Simulation summary

compound & symmetry & method & formation enthalpy [eV per atom] & lab value \\
\hline
Ca2BeSiS & R-3m & r2SCAN & -1.22 & - \\
Al$_3$ClGe$_3$O$_{12}$Tl$_4$ & P$\bar{4}$3n & r2SCAN & -2.05 & - \\
CsCuF$_5$H & Ama2 & r2SCAN & -2.04 & - \\
F$_5$NaSn$_2$ & Ccce & r2SCAN+rVV10 & -2.59 & - \\
LiHS (lithium bisulfide) & Ama2 & vdW-DF3-opt2 & -0.81 & LiHS (phase not stated): formation enthalpy -254.4 kJ/mol \\
Au$_4$CaMg$_2$ & I4/mmm & r2SCAN & -0.67 & - \\
SrBeH4 & I41/amd & r2SCAN+rVV10 & -0.48 & - \\
GeO$_4$Ti & P2$_1$2$_1$2 & r2SCAN & -2.52 & - \\
Os$_3$TcZr$_4$ & P4/mmm & r2SCAN & -0.59 & - \\
Ag$_3$KSe$_2$ & C2/m & r2SCAN+rVV10 & -0.50 & - \\
AsBiO$_6$Sb$_2$ & P2$_1$ & r2SCAN+rVV10 & -1.37 & - \\
F$_6$MgRa$_2$ & Fm$\bar{3}$m & r2SCAN & -3.97 & - \\